Calculated properties

Crystal; Symmetry; Case; Functional; Remark; Result; lab value
B2 TiRu; -; -1.2% [110] uniaxial strain; PBE; -; lowest q = 0 optical phonon frequency ν_opt (minus sign if imaginary) 217.8 cm-1; -
cubic SrTiO3; -; -; PBEsol; -; calculated lowest direct bandgap 2.157 eV; smallest direct gap = 3.75 eV (cubic perovskite)
rhombohedral Ti2CN; R-3m; -; LDA; -; "density of states within about 0.2 eV of the Fermi energy 0.322 states/eV per atom; average Fermi velocity 6.148 10⁵ m/s"; -
cubic InCoF4; P-43m; -; PBEsol; -; enthalpy of formation -1.7 eV/atom; -
K3Re2OBr10; I4/mmm; -2% uniaxial strain along [001]; MACE-MPA-0 (machine-learned potential); -; "strain energy 0.470 meV atom⁻¹; uniaxial stress (tension positive) -0.209 GPa"; -
Ta2Nb3N5; C2/m; -; PBEsol; -; atomic volume 11 A^3/atom; -
SnSO4; -; sheet; PBEsol; -; electron affinity χ 3.6 eV; -
hexagonal Zn2In2O5; P63/mmc; (0001)-plane biaxial strain: +1%; MACE-MPA-0 (machine-learned potential); -; atomic volume 14 A^3/atom; -
trigonal YScInN3; P3m1; -; r2SCAN; -; "c13 93.52 GPa; c33 358.0 GPa; c44 93.03 GPa; Poisson's ratio (Hill) 0.254; polycrystalline longitudinal elastic wave velocity vl 7.293 km/s; speed of sound (shear waves, polycrystal) 4.188 km/s"; -
orthorhombic Y2ZrO5; Cmcm; -; PBE; -; orientationally averaged effective hole mass (harmonic average) 1.696 m_0; -
rocksalt TaC; Fm-3m; -; PW91; -; "electronic density of states at the Fermi level N(EF) 0.318 states/eV per atom; average Fermi velocity 9.697 10⁵ m/s"; -
trigonal Si3CGe2; P3m1; -; PET-OMat-S (machine-learned potential); -; "G_VRH 52.89 GPa; Young's modulus (Voigt–Reuss–Hill average) 132.3 GPa; c11 146.0 GPa; c12 52.61 GPa; c13 48.17 GPa; c33 217.2 GPa"; -
monoclinic AuIn3; C2/m; -; PBEsol; -; "density of states within about 0.2 eV of the Fermi energy 0.407 states/eV per atom; average Fermi velocity 9.608 10⁵ m/s"; -
tetragonal SrZnTaO4; I4mm; with the lattice vectors of SrZnRuO4; optB86b-vdW; -; density of states within about 0.2 eV of the Fermi energy 0.298 states/eV per atom; -
cubic Gd4PtPb; F-43m; -; PBE+U; -; enthalpy of formation -0.6 eV/atom; -
GeTa2C2Sn; P3m1; -; PW91; doubtful: it includes the strain energy of another functional's geometry; enthalpy of formation 0.4 eV/atom; -